formula; system; theory; remark; segregation energy from an interstitial site in bulk Si (negative if bound) (most stable site) [eV]
interstitial Cu at the Σ7 (321)[-111] symmetric tilt grain boundary in diamond-cubic Si; charge number +1, interfacial solute concentration of one atom per 1.66 nm^2; DFT (PBEsol); "not checked against measurements; no finite-size charge correction"; -0.36